{"compound": "MgZn7O8", "space_group": "Cm", "method": "r²SCAN", "average self-force constant of Mg [N/m]": 216, "average self-force constant of Zn [N/m]": 177, "average self-force constant of O [N/m]": 205}
{"compound": "La2YSbO7", "space_group": "Imma", "method": "r²SCAN", "average self-force constant of La [N/m]": 184, "average self-force constant of Y [N/m]": 242, "average self-force constant of Sb [N/m]": 549, "average self-force constant of O [N/m]": 176}
{"compound": "CaCrO(AsO4)", "space_group": "C2/c", "method": "r2SCAN+U", "average self-force constant of Ca [N/m]": 120, "average self-force constant of Cr [N/m]": 354, "average self-force constant of As [N/m]": 774, "average self-force constant of O [N/m]": 258}
{"compound": "lanthanum yttrium oxide", "space_group": "Ibca", "method": "r²SCAN", "average self-force constant of La [N/m]": 215, "average self-force constant of Y [N/m]": 222, "average self-force constant of O [N/m]": 135}